Simulation summary

Crystal & Space group & Case & Functional & Remark & Result \\
\hline
monoclinic Cs₂AlGaS₄ & C2, No. 5 & +2.4% biaxial strain in the (001) plane & PET-OMat-S (machine-learned potential) & - & volume 34.0 Å³/atom \\
ScCuSTe & Pmm2 & -1% uniaxial strain along [001] & DFT (r2SCAN) & - & first-shell S bond distance (max.) 2.441 Å \\
TiSnS₂Se₂ & - & isolated sheet, on the lattice of HfSnS2Se2 & DFT-PBEsol & - & density of states within about 0.2 eV of the Fermi energy 0.287 states/eV per atom \\
MgCdTe2 & R3m & -0.75% biaxial strain in the (0001) plane & DFT-PBEsol & - & directionally averaged hole effective mass (harmonic mean) 0.252 mₑ; E_strain 0.894 meV atom⁻¹; ⟨σ∥⟩ (tension positive) -0.512 GPa \\
monoclinic MgCd₃ZnTe₅ & Cm, No. 8 & - & DFT-PBEsol & - & CBM effective mass 0.09 mₑ \\
monoclinic Ni₂GeSi & P2₁/m, No. 11 & - & DFT-PBE & - & volume 13.0 Å³/atom \\
trigonal Bi₆Te₅Se & P3m1, No. 156 & +2% uniaxial strain along [1-100] & HSE06@PBE & doubtful: the gap is so narrow that the bands may be crossed or inverted & calculated electronic band gap 0.09 eV \\
Ti3C2Ge & P63/mmc & - & LAK & - & volume 12.6 Å³/atom \\
tetragonal strontium aluminum tantalate (Sr₂AlTaO₆) & P4/mmm, No. 123 & - & hybrid DFT (HSE06) & - & calculated direct band gap 2.970 eV \\
rhombohedral GaBP₂ & R3m, No. 160 & +2% biaxial strain in the (0001) plane & GW (G0W0 from PBE) & - & calculated electronic band gap 1.39 eV \\
trigonal HfZrN₂ & P3m1, No. 156 & - & DFT-PBE & - & a-axis lattice constant 3.228 Å; cell parameter along the c axis 15.86 Å; mass per unit volume 10.36 g/cm³; average nearest-neighbor distance 2.266 Å \\
pyrite-type platinum diphosphide & - & - & DFT-PBEsol & - & bulk modulus K 197 GPa \\
orthorhombic Ta₂NbP₃ & Pmc2₁, No. 26 & - & DFT (LDA) & doubtful: it includes the strain energy of another functional's geometry & ΔEf -0.57 eV per atom \\
LiMnF3 & Pm-3m & - & DFT-PBEsol & - & maximum atom-resolved spin moment 4.030 μ_B \\
trigonal Cd₃Zn₃Se₂Te₄ & P3m1, No. 156 & - & PET-MAD-S 1.6 (machine-learned potential) & - & lowest optical phonon frequency at Γ (imaginary shown as negative) 19.02 1/cm \\
trigonal BeCd₃S₂Se₂ & P3m1, No. 156 & - & GLLB-SC & - & CBM effective mass 0.17 mₑ \\